| formula | space group | case | method | remark | isotropic ²⁵Mg hyperfine coupling a [MHz] | axial ²⁵Mg hyperfine coupling b (A∥ = a + 2b) [MHz] |
|---|---|---|---|---|---|---|
| alpha-quartz SiO2 | No. 154 | complex of Si-site Mg and Si-site Mg, charge -1, spin 1/2, about C1 symmetry, nucleus: Mg with 4 O at 1.84 to 2.20 Å, part of the defect, 4.64 Å from the atom with the most spin | PBEsol on HSE06 geometries | the isotropic part lacks core polarization | 0.00 | -0.04 |
| MgO | Fm-3m | B on Mg's site next to B on Mg's site, charge -1, spin 1/2, about C2v symmetry, nucleus: Mg with 6 O at 1.91 to 2.14 Å, 4.4 Å from the atom with the most spin, mean of 2 alike | DD-PBE0 on HSE06 geometries | the isotropic part lacks core polarization | -4.92 | -0.38 |
| zincblende GaP | No. 216 | complex of Ga-site Cd and Ga-site Mg, charge -1, spin 1/2, about Cs symmetry, nucleus: Mg with 4 P at 2.45 to 2.49 Å, part of the defect, 2.49 Å from the atom with the most spin | r²SCAN on HSE06 geometries | the isotropic part lacks core polarization | 1.18 | -0.78 |
| HfO2 | Pca21 | Mg on Hf's site next to Ta on Hf's site, charge -2, spin 1/2, about C1 symmetry, nucleus: Mg with 6 O at 2.12 to 2.30 Å, part of the defect, 3.65 Å from the atom with the most spin | DD-PBE0 on HSE06 geometries | the electron may be partly the host's own; the isotropic part lacks core polarization | -0.24 | -0.09 |
| m-ZrO2 | - | complex of Zr-site Mg and Zr-site Ta, charge 0, spin 1/2, about C1 symmetry, nucleus: Mg with 6 O at 2.08 to 2.24 Å, part of the defect, 2.18 Å from the atom with the most spin | DFT-HSE06 | this charge is never the stable one; the isotropic part lacks core polarization | 2.12 | -0.26 |
| diamond (C) | - | complex of substitutional Be and substitutional Mg, charge +1, spin 1/2, about Cs symmetry, nucleus: Mg with 1 Be at 1.91 Å and 8 C at 2.02 to 2.58 Å, part of the defect, 2.02 Å from the atom with the most spin | r²SCAN on HSE06 geometries | the isotropic part lacks core polarization | 6.55 | 2.25 |
| θ-Al2O3 | - | complex of Al-site Mg and H in an interstitial position, charge +1, spin 1/2, on the Al site with 6 O at a mean 1.93 Å, about C1 symmetry, nucleus: Mg with 6 O at 1.94 to 2.17 Å, part of the defect, 2.11 Å from the atom with the most spin | DFT-HSE06 | HSE06, which gave the structure, may spread the hole too far; the isotropic part lacks core polarization | 2.06 | -0.27 |
| wurtzite GaN | No. 186 | complex of Ga-site Be and Ga-site Mg, charge -1, spin 1/2, about C1 symmetry, nucleus: Mg with 4 N at 2.01 to 2.21 Å, part of the defect, 2.21 Å from the atom with the most spin | DD-PBE0 on HSE06 geometries | the isotropic part lacks core polarization | 4.13 | -2.00 |
| 4H-SiC | - | complex of Si-site Mg and Si-site Mg, 4H polytype, charge -1, spin 3/2, on the hexagonal site of Si and the quasi-cubic site of Si, about C1 symmetry, nucleus: Mg with 4 C at 2.05 to 2.17 Å, part of the defect, 2.07 Å from the atom with the most spin | r²SCAN on HSE06 geometries | the isotropic part lacks core polarization | 1.72 | 0.96 |
| HfZrO4 | Pc | Mg on Hf's site next to N on O's site, polar orthorhombic phase, Hf and Zr in alternate (001) planes, charge +2, spin 1/2, on the O site with 2 Hf and 1 Zr at a mean 2.11 Å, about C1 symmetry, nucleus: Mg with 6 O at 1.93 to 2.33 Å and 1 N at 2.30 Å, part of the defect, 2.3 Å from the atom with the most spin | DFT-HSE06 | the isotropic part lacks core polarization | 1.66 | 0.18 |
| beta-Si3N4 | - | complex of N-site C and Si-site Mg, charge 0, spin 1/2, on the N site with 3 Si at a mean 1.73 Å, about C1 symmetry, nucleus: Mg with 3 N at 1.90 to 1.92 Å and 1 C at 2.27 Å, part of the defect, 2.27 Å from the atom with the most spin | r²SCAN on HSE06 geometries | the isotropic part lacks core polarization | -4.60 | -2.26 |
| h-BN | P63/mmc | Mg on B's site next to Mg on B's site, at the measured lattice, charge -1, spin 1/2, about C1 symmetry, nucleus: Mg with 4 N at 1.89 to 2.37 Å, part of the defect, 2.0 Å from the atom with the most spin | DFT-HSE06 | this charge is never the stable one; the isotropic part lacks core polarization | 5.77 | -0.60 |